Computed values

We ran r2SCAN+rVV10 on Pca21-phase Hf0.5Zr0.5O2 doped with 6.25% La and 3.12% Ce (cation-site basis) and containing 1.56% compensating O vacancies (O-site basis) (stress-free, one quasi-random Zr15Hf14La2CeO63 cell) and found that its mean polar displacement of the anions from their fluorite sites is 0.261 Å.
We ran r2SCAN+rVV10 on Hf0.5Zr0.5O2:Zn (Pca2₁, 3.12% cation-site substitution, 1.56% of O sites vacant for charge balance) ((001) film at +2% biaxial strain, one quasi-random Zr16Hf15ZnO63 cell) and found that its mean polar displacement of the anions from their fluorite sites is 0.247 Å.
We ran r2SCAN+rVV10 on polar orthorhombic (Pca21) ZrO2 with Ga on 12.5% of the cation sites and compensating vacancies on 3.12% of the O sites ((001) film at 0% biaxial strain, one quasi-random Zr28Ga4O62 cell) (remark: the polar phase is strongly distorted) and found that its mean polar displacement of the anions from their fluorite sites is 0.167 Å.
We ran r2SCAN+rVV10 on HfO2:Er (Pca2₁, 6.25% cation-site substitution, 1.56% of O sites vacant for charge balance) ((001) film at +2% biaxial strain, one quasi-random Hf30Er2O63 cell) and found that its mean polar displacement of the anions from their fluorite sites is 0.253 Å.